Computed values

When Fr3ThF7 (Cm) is calculated with r²SCAN, the VB1–VB2 splitting is 0.00 eV.
We ran r2SCAN+rVV10 on Cs2B12Br12 (R-3) and found that its VB1–VB2 splitting is 0.01 eV.
When C13H10N4O (P-1, triclinic) is calculated with r2SCAN+rVV10, the VB1–VB2 splitting is 0.05 eV.
We ran r²SCAN on LiHgGaF6 (P-31c, trigonal) and found that its VB1–VB2 splitting is 0.00 eV.
When Sr2VO4Cl (Pbcm, orthorhombic) is calculated with r²SCAN, the VB1–VB2 splitting is 0.00 eV.
We ran r2SCAN+rVV10 on C18H15Cl3O2 (P-1, triclinic) and found that its VB1–VB2 splitting is 0.11 eV.
When KGe2Cl5 (I4/mcm, tetragonal) is calculated with r2SCAN+rVV10, the VB1–VB2 splitting is 0.05 eV.
We ran r2SCAN+rVV10 on K3Pm2TmTe6 (C2/m, monoclinic) and found that its VB1–VB2 splitting is 0.00 eV.
We ran r²SCAN on RbAs4F13 (I-4) and found that its VB1–VB2 splitting is 0.10 eV.
When PrH2I (R-3m) is calculated with r2SCAN+rVV10, the VB1–VB2 splitting is 0.96 eV.
When Cs2KTlF6 (C2/m, monoclinic) is calculated with r²SCAN, the VB1–VB2 splitting is 0.00 eV.
When rubidium auride (Pm-3m, cubic) is calculated with r²SCAN, the VB1–VB2 splitting is 2.29 eV.
We ran r2SCAN+rVV10 on C20H8Br2O2 (P2_1/c, monoclinic) and found that its VB1–VB2 splitting is 0.00 eV.
We ran r2SCAN+rVV10 on CsNaTlAs (Imm2, orthorhombic) and found that its VB1–VB2 splitting is 0.85 eV.
When Cs2PbHgF6 (Fm-3m) is calculated with r²SCAN, the VB1–VB2 splitting is 1.41 eV.
We ran r²SCAN on Cs2CdP2O7 (Pnma, orthorhombic) and found that its VB1–VB2 splitting is 0.00 eV.
We ran r2SCAN+rVV10 on C15H18BrNO4S (P2_1, monoclinic) and found that its VB1–VB2 splitting is 0.15 eV.
When Ba4PbF10 (I4/mmm, tetragonal) is calculated with r²SCAN, the VB1–VB2 splitting is 1.28 eV.
We ran r2SCAN+rVV10 on ordered Mg0.5Zn0.5Te (P-4m2, tetragonal) and found that its VB1–VB2 splitting is 0.00 eV.
We ran r²SCAN on SrVO2(PO4) (P2_1/c, monoclinic) and found that its VB1–VB2 splitting is 0.00 eV.
When Ba4Ti3O10 (I4/mmm, tetragonal) is calculated with r²SCAN, the VB1–VB2 splitting is 0.00 eV.
When NaPdPSe4 (I4/mcm) is calculated with r2SCAN+rVV10, the VB1–VB2 splitting is 0.49 eV.
We ran r2SCAN+rVV10 on C16H13NO (P-1) and found that its VB1–VB2 splitting is 0.30 eV.
We ran r²SCAN on ZrCoAs (F-43m, cubic) and found that its VB1–VB2 splitting is 0.00 eV.
When SnGeO3 (C2/c, monoclinic) is calculated with r²SCAN, the VB1–VB2 splitting is 0.25 eV.
We ran r²SCAN on vanadia (Cc, monoclinic) and found that its VB1–VB2 splitting is 0.22 eV.
We ran r2SCAN+rVV10 on TlAgBaCl6 (P312) and found that its VB1–VB2 splitting is 0.00 eV.
When ordered Mg0.25Cd0.75Te (I-42m, tetragonal) is calculated with r2SCAN+rVV10, the VB1–VB2 splitting is 0.00 eV.
We ran r²SCAN on BaPt(SO4)2 (C2/m) and found that its VB1–VB2 splitting is 0.28 eV.
We ran r2SCAN+rVV10 on KRhRuCl6 (P312, trigonal) and found that its VB1–VB2 splitting is 0.00 eV.
When Nd2NCl2F (Ibam, orthorhombic) is calculated with r²SCAN, the VB1–VB2 splitting is 0.30 eV.
We ran r2SCAN+rVV10 on Cs3Ge2Br7 (I4/mmm, tetragonal) and found that its VB1–VB2 splitting is 0.40 eV.